compound & space group & system & theory & remark & result \\
\hline
quartz (silica) & No. 154 & silicon-site iron, charge -2, spin 2, about C2 symmetry, nucleus: Fe with 4 O at 1.95 Å, part of the defect and with the most spin & DD-PBE0 on HSE06 geometries & - & net spin on the atom (in its Voronoi cell) 3.749 electrons \\
c-silicon & - & substitutional nitrogen dopant paired with a substitutional boron dopant, charge -1, spin 1/2, about C3v symmetry, nucleus: Si with 4 Si at 2.35 to 2.36 Å, 3.42 Å from the atom with the most spin, mean of 3 alike & PBEsol on HSE06 geometries & sensitive to the k-mesh & net spin on the atom (in its Voronoi cell) 0.025 electrons \\
wurtzite gallium nitride & - & missing gallium atom paired with gallium-site iron, charge -2, spin 3, about C1 symmetry, nucleus: N with 1 Fe at 1.84 Å and 2 Ga at 1.86 to 1.87 Å, 1.84 Å from the atom with the most spin & r2SCAN on HSE06 geometries & - & net spin on the atom (in its Voronoi cell) 0.368 electrons \\
beta-silicon nitride & - & hydrogen interstitial paired with a silicon antisite on the nitrogen site, charge +1, spin 1/2, on the N site with 3 Si at a mean 1.74 Å, about Cs symmetry, nucleus: Si with 4 N at 1.68 to 1.97 Å and 1 Si at 2.36 Å, 2.36 Å from the atom with the most spin & DD-PBE0 on HSE06 geometries & this charge is never the stable one & net spin on the atom (in its Voronoi cell) 0.128 electrons \\
4H-silicon carbide & - & cobalt interstitial, 4H polytype, charge +1, spin 1, about C3v symmetry, nucleus: Si with 4 C at 1.81 to 1.98 Å and 1 Co at 2.12 Å, 2.12 Å from the atom with the most spin, mean of 3 alike & HSE06 & - & net spin on the atom (in its Voronoi cell) 0.006 electrons; net s spin on the atom (in its PAW sphere) -0.001 electrons; net p spin on the atom (in its PAW sphere) 0.009 electrons; net d spin on the atom (in its PAW sphere) -0.004 electrons \\
monoclinic HfO2 & P21/c & interstitial Fe, charge +2, spin 2, about Ci symmetry, nucleus: Hf with 7 O at 2.04 to 2.22 Å, 2.99 Å from the atom with the most spin, mean of 2 alike & r2SCAN on HSE06 geometries & - & net spin on the atom (in its Voronoi cell) -0.001 electrons \\
zinc-blende Si0.5Ge0.5 & No. 216 & copper interstitial, an ordered alloy, charge 0, spin 1/2, about Td symmetry, nucleus: Ge with 4 Si at 2.40 to 2.41 Å, 4.86 Å from the atom with the most spin, mean of 4 alike & DD-PBE0 on HSE06 geometries & probably depends on the cell's size & net spin on the atom (in its Voronoi cell) 0.023 electrons \\